formula	space group	case	theory	remark	result
rutile titanium dioxide	-	Ta_Ti, charge 0, spin 1/2, about C2v symmetry, nucleus: Ti with 6 O at 2.00 to 2.03 Å, with the most spin	r2SCAN on HSE06 geometries	hardly checked against measurements for such a metal; the defect's images may have set the spin's place; much of the isotropic part may be the PAW potential's error; the orbital term is left out, and may be large; in a test radical the isotropic part was over 25% off the all-electron value	isotropic ⁴⁷Ti hyperfine coupling a 8.39 MHz
antiferrodistortive strontium titanate	-	Hg_Ti, charge -1, spin 1/2, about C1 symmetry, nucleus: Ti with 6 O at 1.87 to 2.08 Å, 3.93 Å from the atom with the most spin	DFT-HSE06	this charge is never the stable one; some of the distortion may be the host's own	isotropic ⁴⁷Ti hyperfine coupling a -7.18 MHz; axial ⁴⁷Ti hyperfine coupling b (A∥ = a + 2b) -1.61 MHz; quadrupole coupling eQVzz/h of ⁴⁷Ti -20.3 MHz; field-gradient asymmetry η 0.22; net spin on the atom (in its Voronoi cell) 0.013 electrons; net s spin on the atom (in its PAW sphere) 0.002 electrons
HfSiO4	I41/amd	Ti on Hf's site next to interstitial H, charge 0, spin 1/2, about C1 symmetry, nucleus: Ti with 8 O at 2.03 to 2.33 Å, part of the defect and with the most spin	DFT-HSE06	transition-metal guests' couplings missed their lab check; much of the isotropic part may be the PAW potential's error; the orbital term is left out, and may be large	isotropic ⁴⁷Ti hyperfine coupling a 47.1 MHz
4H-silicon carbide	-	Ti_Si–As_Si, 4H polytype, charge 0, spin 1/2, on the hexagonal site of Si and the quasi-cubic site of Si, about Cs symmetry, nucleus: Ti with 4 C at 2.01 to 2.13 Å, part of the defect and with the most spin	PBEsol on HSE06 geometries	transition-metal guests' couplings missed their lab check; much of the isotropic part may be the PAW potential's error; the orbital term is left out, and may be large	isotropic ⁴⁷Ti hyperfine coupling a 17.7 MHz
2H-aluminum nitride	-	Ti_Al–Li_Al, charge +1, spin 1, about C1 symmetry, nucleus: Ti with 4 N at 1.84 to 1.94 Å, part of the defect, 5.0 Å from the atom with the most spin	r2SCAN on HSE06 geometries	transition-metal guests' couplings missed their lab check; the ground state is unsure; in a test radical the isotropic part was over 25% off the all-electron value	isotropic ⁴⁷Ti hyperfine coupling a -0.43 MHz; axial ⁴⁷Ti hyperfine coupling b (A∥ = a + 2b) 0.06 MHz
monoclinic zirconia	-	Ti_Zr–Si_Zr, charge +1, spin 1/2, about C1 symmetry, nucleus: Ti with 6 O at 1.81 to 2.29 Å, part of the defect, 4.85 Å from the atom with the most spin	PBEsol on HSE06 geometries	transition-metal guests' couplings missed their lab check; a lower, rearranged state exists	isotropic ⁴⁷Ti hyperfine coupling a 0.07 MHz; axial ⁴⁷Ti hyperfine coupling b (A∥ = a + 2b) -0.08 MHz
rocksalt magnesium oxide	-	Ti_Mg–Al_Mg, charge +1, spin 1, about C2v symmetry, nucleus: Ti with 6 O at 2.14 to 2.17 Å, part of the defect and with the most spin	PBEsol on HSE06 geometries	transition-metal guests' couplings missed their lab check; much of the isotropic part may be the PAW potential's error; the orbital term is left out, and may be large	isotropic ⁴⁷Ti hyperfine coupling a 27.2 MHz
ferroelectric orthorhombic hafnium oxide	-	Ti_Hf–Mg_Hf, charge -1, spin 1/2, about C1 symmetry, nucleus: Ti with 7 O at 1.78 to 2.52 Å, part of the defect, 3.53 Å from the atom with the most spin	r2SCAN on HSE06 geometries	transition-metal guests' couplings missed their lab check; this charge is never the stable one; the electron may be partly the host's own; in a test radical the isotropic part was over 25% off the all-electron value	isotropic ⁴⁷Ti hyperfine coupling a 0.09 MHz; axial ⁴⁷Ti hyperfine coupling b (A∥ = a + 2b) -0.08 MHz
β-Ga2O3	C2/m	Ti on Ga's site next to a vacancy of Ga, charge +1, spin 1/2, on the Ga site with 4 O at a mean 1.84 Å and the Ga site with 4 O at a mean 1.84 Å, about C2 symmetry, nucleus: Ti with 6 O at 1.86 to 2.05 Å, part of the defect, 3.67 Å from the atom with the most spin	DD-PBE0 on HSE06 geometries	transition-metal guests' couplings missed their lab check; the ground state is unsure; may be spin-contaminated	isotropic ⁴⁷Ti hyperfine coupling a -4.03 MHz; axial ⁴⁷Ti hyperfine coupling b (A∥ = a + 2b) 0.36 MHz